Simulation summary

Ta3Ni2Si (Fd-3m) was studied in r2SCAN+rVV10, where its formation energy equals -0.43 eV per atom.

AgTl₂I₃ (R3̄, No. 148) was studied in HSEsol, where its formation energy equals -0.57 eV per atom.